compound; symmetry; theory; mean plasma energy ħω_p [eV]
hexagonal Ba₆AuInN₂; P6̄m2; r2SCAN, from the Fermi surface; 2.14
orthorhombic SrSn; Cmcm; r2SCAN, from the Fermi surface; 2.53
antiperovskite Mn₃RhN; Pm3̄m; r2SCAN, from the Fermi surface; 3.30
tetragonal CaNi₂Si₂; I4/mmm; r2SCAN, from the Fermi surface; 5.43
tetragonal LaNiAsO; P4/nmm; r2SCAN, from the Fermi surface; 3.84
orthorhombic IrBe₃; Immm; r2SCAN, from the Fermi surface; 5.30
rhombohedral In₁₃N₃; R3m; r2SCAN+rVV10, from the Fermi surface; 5.55
Ni4Ge3P9; R3; r2SCAN, from the Fermi surface; 1.95